{"compound": "alpha-cristobalite SiO2 (101) surface carrying 4.9 × 10¹⁴ single silanols/cm²", "system": "band of the bend of CH bonded to two C and Hf (mixed with the C-C stretch of CH bonded to two C and Hf; the highest in wavenumber of 6 such; 4 modes per cell) at the reacting site after the step O-H* + HfCp2Cl2 → O-Hf(C5H5)2Cl* + HCl, 1.6 nm² supercell", "method": "PBEsol", "remark": "such values missed their lab check in r2SCAN+rVV10; the product may have lower forms", "intensity-weighted band centre (harmonic) [cm^-1]": 1429}